First-principles data

O-precovered Ir(111) (5.8 O per nm²) with adsorbed O$_3$, 1.03 nm² surface supercell by rev-vdW-DF2 (remark: this method missed its lab check on clean surfaces; an adsorbed state may be short-lived; it may split as it lands) → adsorption energy (negative if bound) -2.47 eV, change in adsorption energy from the clean surface (positive if weaker) 0.21 eV
N$_2$/α-cristobalite SiO$_2$(101), surface groups: 2.4 OSiMe3 nm⁻² + 2.4 OH nm⁻², molecular adsorption, coverage 0.61 nm⁻² by ωB97M-V//r2SCAN+rVV10 (remark: not checked against measurements; one of several forms of this termination) → adsorption energy (negative if bound) -0.21 eV
SiCl4 adsorbed on bare rutile GeO2(110), coverage 0.93 per nm², intact by RPBE-D3//r2SCAN+rVV10 (remark: not checked against measurements; depends on the slab's thickness; at best metastable, as a reacted form is lower in r2SCAN+rVV10) → adsorption energy (negative if bound) -0.50 eV
HF at the H-terminated 4H-SiC(000$\bar{1}$) surface, one H atom per topmost C, molecular adsorption, coverage 1.02 nm⁻² by RPBE-D3//r2SCAN+rVV10 (remark: not checked against measurements) → adsorption energy (negative if bound) -0.19 eV